Compound; Space group; Theory; Remark; Lowest optical phonon at the zone centre (negative if imaginary) [cm⁻¹]
Y6In2O; Fm-3m; PBEsol; -; 59.29
Sr3Bi2Se4Te2; R-3m; HSE06+D3(BJ); -; 26.35
V3CoNi2Si3; P3m1; SevenNet-0 (machine-learned potential); -; 27.99
Zr6CuAuAl4; I4/mmm; PBEsol; -; 79.73
FeCo3Pt3; Cm; MACE-MPA-0 (machine-learned potential); -; 77.33
WVO4; I41md; MACE-MPA-0 (machine-learned potential); doubtful: it relaxed to a cell whose proportions differ from the given one's by over 8%; 114.7
Ti2Ag3; Cmcm; PET-OMat-S (machine-learned potential); -; 79.40
BeSnPBi; Cc; HSE06; -; 59.56